Calculated properties

An O atom (bonded to 1 In, 1 Ga and 2 Zn; 3.17 Å from the defect) at interstitial H (charge -1; as H on metal; nearest metals Zn at 1.6 Å, In at 2.1 Å, Zn at 2.8 Å, In at 3.0 Å and Ga at 3.3 Å) in amorphous InGaZnO$_{4}$ was studied in r2SCAN (remark: such values missed their lab check; a learned potential made the glass; usually not the lowest form at this charge), where its C_Q (e²qQ/h) of ¹⁷O equals 3.55 MHz and its asymmetry parameter of the nuclear quadrupole interaction equals 0.56.
Within r2SCAN, an O atom (bonded to 1 Ga and 2 Zn; to 1 Ga and 3 Zn without the defect; 3.63 Å from the defect) at interstitial H (charge +1; as a hydroxyl; nearest metals Zn at 2.3 Å, Zn at 2.4 Å, Zn at 2.5 Å, Zn at 2.7 Å and Zn at 2.7 Å) in amorphous Ga-Zn oxide (Ga:Zn = 1:5) (remark: such values missed their lab check; a learned potential made the glass; includes a lasting rearrangement of the glass) is found to have a C_Q (e²qQ/h) of ¹⁷O of 4.10 MHz and an asymmetry parameter of the nuclear quadrupole interaction of 0.19.
An O atom (bonded to 2 In and 1 Ga; to 2 In, 1 Ga and 1 Zn without the defect; 3.19 Å from the defect) at an O vacancy holding one H (charge +1; as H on metal; the missing O was bonded to 1 In, 1 Ga and 1 Zn; nearest metals Zn at 1.7 Å, In at 2.1 Å, Ga at 2.5 Å, Ga at 3.0 Å and Zn at 3.6 Å) in amorphous oxide with a metal composition of In:Ga:Zn = 2:1:1 was studied in HSE06 on r²SCAN geometries (remark: such values missed their lab check; a learned potential made the glass; includes a lasting rearrangement of the glass), where its C_Q (e²qQ/h) of ¹⁷O equals 6.07 MHz.
Within LAK on r²SCAN geometries, an O atom (bonded to 2 In, 1 Ga and 1 Zn; 2.24 Å from the defect) at an O vacancy (charge +2; the missing O was bonded to 2 In and 2 Zn; nearest metals Zn at 2.2 Å, In at 2.4 Å, In at 2.5 Å, Zn at 2.7 Å and Ga at 3.4 Å) in amorphous oxide with a metal composition of In:Ga:Zn = 3:1:1 (remark: such values missed their lab check; a learned potential made the glass) is found to have a C_Q (e²qQ/h) of ¹⁷O of -3.22 MHz.
An O atom (bonded to 1 Ga and 3 Zn; 3.26 Å from the defect) at interstitial H (charge +1; as a hydroxyl; nearest metals Zn at 2.3 Å, Zn at 2.5 Å, Ga at 2.5 Å, In at 2.9 Å and Ga at 3.0 Å) in amorphous oxide with a metal composition of In:Ga:Zn = 1:1:2 was studied in LAK on r²SCAN geometries (remark: such values missed their lab check; a learned potential made the glass), where its C_Q (e²qQ/h) of ¹⁷O equals 2.60 MHz.
Within r2SCAN, an O atom (bonded to 2 In, 1 Ga and 1 Zn; 3.35 Å from the defect) at interstitial H (charge -1; as H on metal; nearest metals Zn at 1.7 Å, Zn at 1.8 Å, In at 2.4 Å, In at 3.2 Å and Ga at 3.2 Å) in amorphous oxide with a metal composition of In:Ga:Zn = 4:2:3 (remark: such values missed their lab check; a learned potential made the glass; usually not the lowest form at this charge; includes a lasting rearrangement of the glass) is found to have a C_Q (e²qQ/h) of ¹⁷O of -3.71 MHz and an asymmetry parameter of the nuclear quadrupole interaction of 0.24.
Within r2SCAN, an O atom (bonded to 2 Ga and 1 Zn; 2.56 Å from the defect) at an O vacancy (charge +2; the missing O was bonded to 3 Ga; nearest metals Ga at 2.4 Å, Ga at 2.5 Å, Ga at 2.6 Å, Ga at 2.8 Å and Zn at 3.0 Å) in amorphous Ga-Zn-O with Ga:Zn = 2:1 (remark: such values missed their lab check; a learned potential made the glass; includes a lasting rearrangement of the glass) is found to have a C_Q (e²qQ/h) of ¹⁷O of 5.29 MHz and an asymmetry parameter of the nuclear quadrupole interaction of 0.32.
Within HSE06 on r²SCAN geometries, an O atom (bonded to 3 In and 1 Zn; to 3 In without the defect; 3.92 Å from the defect) at interstitial H (charge -1; as a hydroxyl; nearest metals Zn at 2.4 Å, Zn at 2.5 Å, In at 2.7 Å, Zn at 2.9 Å and Zn at 3.3 Å) in amorphous oxide with a metal composition of In:Ga:Zn = 5:1:6 (remark: such values missed their lab check; a learned potential made the glass; it may ionize in a larger cell; metals trap two of the electrons, and in HSE06 such forms are almost never as stable as charge +1) is found to have a C_Q (e²qQ/h) of ¹⁷O of 2.33 MHz.
Within r²SCAN with semicore states, an O atom (bonded to 3 In and 1 Ga at 2.00 to 2.46 Å) in amorphous In-Ga-Zn oxide (In:Ga:Zn = 2:2:1) (defect-free, quenched sample 2) (remark: such values missed their lab check; a learned potential made the glass) is found to have a C_Q (e²qQ/h) of ¹⁷O of 3.00 MHz.
Within r2SCAN, an O atom (bonded to 1 In, 1 Ga and 1 Zn at 1.82 to 2.05 Å) in amorphous oxide with a metal composition of In:Ga:Zn = 3:1:2 (defect-free, quenched sample 5) (remark: such values missed their lab check; a learned potential made the glass) is found to have a C_Q (e²qQ/h) of ¹⁷O of 5.50 MHz and an asymmetry parameter of the nuclear quadrupole interaction of 0.47.
An O atom (bonded to 1 In and 2 Ga; to 2 In and 2 Ga without the defect; 2.77 Å from the defect) at an O vacancy holding two H (charge +2; as one H on metal and a hydroxyl; the missing O was bonded to 1 In and 2 Ga; nearest metals In at 1.8 Å, Ga at 1.8 Å, Ga at 2.7 Å, Ga at 2.9 Å and Ga at 3.5 Å) in amorphous In-Ga oxide (In:Ga = 3:1) was studied in HSE06 on r²SCAN geometries (remark: such values missed their lab check; a learned potential made the glass; the sign means little, as η is near 1), where its C_Q (e²qQ/h) of ¹⁷O equals 5.27 MHz.
Within LAK on r²SCAN geometries, an O atom (bonded to 1 In and 3 Zn; 3.16 Å from the defect) at an O vacancy (charge +2; the missing O was bonded to 1 In, 1 Ga and 1 Zn; nearest metals Ga at 2.3 Å, Zn at 2.4 Å, In at 2.5 Å, Ga at 2.7 Å and Zn at 3.2 Å) in amorphous oxide with a metal composition of In:Ga:Zn = 1:3:6 (remark: such values missed their lab check; a learned potential made the glass) is found to have a C_Q (e²qQ/h) of ¹⁷O of -2.43 MHz.
Within HSE06 on r²SCAN geometries, an O atom (bonded to 1 In and 2 Ga; 3.22 Å from the defect) at interstitial H (charge +1; as a hydroxyl; nearest metals Ga at 2.4 Å, Ga at 2.5 Å, In at 2.6 Å, In at 2.9 Å and In at 3.1 Å) in amorphous In-Ga-O with In:Ga = 1:2 (remark: such values missed their lab check; a learned potential made the glass) is found to have a C_Q (e²qQ/h) of ¹⁷O of 4.32 MHz.
Within r²SCAN with semicore states, an O atom (bonded to 4 Ga at 1.87 to 2.24 Å) in amorphous Ga2O3 (defect-free, quenched sample 2) (remark: such values missed their lab check; a learned potential made the glass) is found to have a C_Q (e²qQ/h) of ¹⁷O of 2.89 MHz.
Within LAK on r²SCAN geometries, an O atom (bonded to 1 In and 3 Zn; 3.33 Å from the defect) at an O vacancy holding two H (charge +2; as one H on metal and a hydroxyl; the missing O was bonded to 2 In and 2 Zn; nearest metals Zn at 1.8 Å, Zn at 2.3 Å, In at 2.5 Å, In at 2.6 Å and Zn at 2.8 Å) in amorphous In-Zn-O with In:Zn = 1:3 (remark: such values missed their lab check; a learned potential made the glass) is found to have a C_Q (e²qQ/h) of ¹⁷O of -2.27 MHz.